Computed values

CaRu$_2$HfO$_6$ (space group R32)
functional: DFT-PBE
a: 5.662 Å
c: 12.15 Å
calculated density: 7.633 g/cm³
mean distance to the closest neighbouring atom: 2.040 Å